Simulation summary

rhombohedral SiSbSe3 (R-3, no. 148) | SevenNet-0+D3(BJ) (machine-learned potential) | lowest ω_opt(Γ) (< 0 if imaginary): 32.73 cm^-1
trigonal Cd2OS (P3m1, no. 156), at 0.5 GPa | optPBE-vdW | lowest ω_opt(Γ) (< 0 if imaginary): 41.13 cm^-1
1T-VS2 | LDA | volume per atom: 15.5 Å3/atom
monoclinic KGeTaO5 (C2/c, no. 15) | optB88-vdW (remark: doubtful: it includes the strain energy of another functional's geometry) | formation enthalpy: -2.54 eV per atom
Zn2Al2Se5 (P-3m1) | r2SCAN+D3(BJ) | computed band gap: 0.82 eV
Ag3TaSe4 (P-43m) | SCAN (remark: doubtful: it includes the strain energy of another functional's geometry) | formation enthalpy: -0.44 eV per atom
tetragonal In-Mg compound InMg5 (P4/mmm, no. 123) | PBEsol | room-temperature resistivity: 5.1 μΩ·cm
tetragonal Ca4BiS2Br (I4/mmm, no. 139) | MACE-MPA-0 (machine-learned potential) | Hill shear modulus: 25.61 GPa | isotropic Young's modulus in the Voigt–Reuss–Hill (VRH) scheme: 63.83 GPa | c11: 97.60 GPa | c12: 21.18 GPa | c13: 16.59 GPa | c33: 76.48 GPa
trigonal barium lanthanum zinc silicide (BaLaZn2Si2) (P-3m1, no. 164), -2% (0001) biaxial strain | r²SCAN (remark: without LO-TO splitting) | maximum zone-center phonon frequency (no LO-TO splitting): 325 cm^-1
tetragonal Cd4STe3 (I-42m, no. 121) | HSEsol+SOC | effective mass of electrons: 0.10 m₀
tetragonal RbNaCa2AsSb (P4mm, no. 99) | PET-OMAD-S (machine-learned potential) (remark: without LO-TO splitting) | maximum zone-center phonon frequency (no LO-TO splitting): 215 cm^-1
cubic Ba-Ca-Zn-Sn compound BaCaZnSn (F-43m, no. 216) | PBEsol | formation enthalpy: -0.47 eV per atom
YGaO3 (Pcca) | MACE-MPA-0+D3(BJ) (machine-learned potential) | volume per atom: 12.8 Å3/atom
rhombohedral Cu6Se3S (R3, no. 146) | MACE-MPA-0 (machine-learned potential) | volume per atom: 17.0 Å3/atom
Ti2N (R-3m) | BLYP | lowest ω_opt(Γ) (< 0 if imaginary): 208.5 cm^-1
orthorhombic Sn4SSe2Te (Pmm2, no. 25) | TASK | computed band gap: 0.21 eV
orthorhombic Zr-Rh-Ni-Cu compound ZrRhNiCu (Pmmm, no. 47) | r²SCAN | density of states within about 0.2 eV of the Fermi energy: 0.306 states/eV per atom | average Fermi velocity: 2.961 10⁵ m/s
trigonal Hf3V2CN4 (P3m1, no. 156) | PBEsol | formation enthalpy: -1.06 eV per atom
tetragonal copper thallium aluminum selenide (Cu2TlAlSe4) (I-4, no. 82) | HSEsol | volume per atom: 22.9 Å3/atom
tetragonal tungsten oxide (WO3) (P-421m, no. 113) | TM (remark: doubtful: the cells may differ in a second way, such as a distortion that only some of them made, so their differences needn't come from the stated change) | computed band gap: 1.48 eV; vs experiment: WO3 (phase not stated): band gap 2.8 eV (orthorhombic)
layered LiCrO2 (R-3m, no. 166) | HSE06 | net magnetic moment μ: 0.75 μB per atom
monoclinic lanthanum indium oxide (LaInO3) (P21/m, no. 11) | r²SCAN | Θ_D (elastic): 345.5 K
tetragonal sodium rubidium selenide (NaRbSe) (P4/nmm, no. 129) | PBEsol | effective mass of electrons: 0.25 m₀
orthorhombic GaAsO4 (Cmmm, no. 65) | LDA | formation enthalpy: -1.82 eV per atom; vs experiment: GaAsO4 (P3121): formation enthalpy -240.6 kcal/mol (298 K)